Computed values

- La₂BiAs (space group #123), at 1.5 GPa: SCAN+rVV10 mean atomic volume 32 Å3/atom
- SmNi3B2 (space group P6/mmm): MACE-MPA-0 (machine-learned potential) (remark: doubtful: it relaxed to a cell whose proportions differ from the given one's by over 8%) Voigt–Reuss–Hill shear modulus 94.01 GPa, polycrystalline Young's modulus (Hill) 240.2 GPa, elastic stiffness coefficient c11 302.1 GPa, elastic stiffness coefficient c12 80.32 GPa, elastic stiffness coefficient c13 139.6 GPa, elastic stiffness coefficient c33 304.4 GPa
- Pt₃Co₄Ge₄ (space group #156): r2SCAN meta-GGA ρ_calc 11.89 g cm⁻³, mean distance to the closest neighbouring atom 2.412 Å, length of lattice vector a 3.991 Å, c 11.26 Å, average distance from the Co site to the atoms in its nearest-neighbour shell 2.600 Å
- Pt2AgCuAl6 (space group P3m1): MACE-MPA-0 (machine-learned potential) incompressibility 113 GPa
- indium monoantimonide (InSb) (space group #63), +2% biaxial strain in the (100) plane: r2SCAN meta-GGA distance from In to its farthest first-shell neighbor 4.071 Å, lattice strain perpendicular to the (100) planes -0.856 %
- NpCu₄Al₈ (space group #139), +1.5% biaxial strain in the (001) plane: PET-OMat-S (machine-learned potential) energy relative to the unstrained structure 4.286 meV/atom, average in-plane stress (σxx + σyy)/2 (tensile > 0) 2.923 GPa
- AlB2-type scandium diboride (space group #191): HSE06 hybrid DFT (remark: doubtful: it includes the strain energy of another functional's geometry) ΔEf -0.9 eV atom⁻¹ [experiment: formation enthalpy -307 kJ/mol (AlB2 type, solution calorimetry)]
- YCuAlGa (space group #36): PET-OMat-S (machine-learned potential) Voigt–Reuss–Hill shear modulus 49.37 GPa, polycrystalline Young's modulus (Hill) 123.7 GPa, Poisson's ratio (Voigt–Reuss–Hill average) 0.253, polycrystalline longitudinal sound velocity 5.096 km/s, transverse elastic wave velocity in the polycrystal 2.931 km/s, θD from the mean sound velocity 369.8 K
- WNbSeTe₃ (space group #156): SCAN+rVV10 N(E) within ~0.4 eV of EF 0.505 states/eV per atom
- BaBi₂ (space group #227): BEEF-vdW mean atomic volume 38 Å3/atom
- Zn₅Hg₂Se₇ (space group #160): HSE06 hybrid DFT ρ_calc 6.114 g cm⁻³, mean distance to the closest neighbouring atom 2.492 Å, length of lattice vector a 4.117 Å, c 71.11 Å, mean bond length between the Zn site and its 4 nearest neighbours 2.491 Å
- U₂Cu₄As₅ (space group #139): PBEsol+D3(BJ) magnetic moment per atom 0.3 μB per atom
- MgCo₆As₄ (space group #187): AM05 (remark: doubtful: it includes the strain energy of another functional's geometry) ΔEf -0.3 eV atom⁻¹
- SrPd₂In (space group #51), -1% biaxial strain in the (001) plane: DFT (PBEsol) calculated bandgap 0.0 eV
- Ba₂GaSe (space group #63), +4.5% shear strain between [100] and [001]: DFT-LDA N(E) within ~0.2 eV of EF 0.630 states/eV per atom
- Ir₃Rh₃Pt₂Al₈ (space group #42), Fmm2 order with 57% unlike pairs: DFT (PBEsol) mean atomic volume 14 Å3/atom
- MnPt₂PdCo₂ (space group #99): r²SCAN+rVV10 N(E) within ~0.2 eV of EF 0.756 states/eV per atom, near-EF spin polarization -62.24 %, max. atomic spin moment ms 3.762 μ_B
- Tl₃ErV₂O₈ (space group #164): r²SCAN+SOC magnetic moment per atom 0.2 μB per atom
- PbHfS₃ (space group #221): DFT (PBEsol) (remark: doubtful) hole effective mass (harmonic mean over directions) 0.742 m_e
- ordered K₀.₅Rb₀.₅UO₃ (space group #225): r2SCAN meta-GGA calculated bandgap 1.3 eV
- HfV₂SnS₈ (space group #10): rVV10 calculated bandgap 0.0 eV
- Cd₂BiCl (space group #160): PET-OMAD-S (machine-learned potential) (remark: without LO-TO splitting) maximum zone-center phonon frequency (no LO-TO splitting) 160 cm^-1
- AlZn₂SbO₆ (space group #146): TASK calculated minimum direct band gap 3.585 eV
- HfAlPd6 (space group P4/mmm): r2SCAN meta-GGA ΔEf -0.8 eV atom⁻¹
- CoNi₃Se₄ (space group #215): r2SCAN meta-GGA θD from the mean sound velocity 245.2 K
- Ti5In3 (space group Cmmm): HSE06 hybrid DFT ΔEf -0.1 eV atom⁻¹
- C₄H₈I₄Sn (space group #114), +0.5% biaxial strain in the (110) plane: DD-r²SCANH calculated minimum direct band gap 5.627 eV
- LiVRuSi (space group #216): DFT (PBEsol) mean atomic volume 12 Å3/atom
- Ga₂AsBi (space group #122), at 4.5 GPa: SOGGA11-X calculated minimum direct band gap 1.706 eV
- Ta₄RhNi (space group #97): DFT (PBEsol) ρ_calc 15.35 g cm⁻³, mean distance to the closest neighbouring atom 2.594 Å, length of lattice vector a 6.215 Å, c 4.959 Å, mean bond length between the Ni site and its 10 nearest neighbours 2.617 Å
- Ca2IrPtO6 (space group P-3m1), on the lattice of Ba2IrPtO6: MS-PBEl magnetic moment per atom 0.1 μB per atom
- MgNi₃O₄ (space group #223): CHGNet 0.3.0 (machine-learned potential) mean atomic volume 10 Å3/atom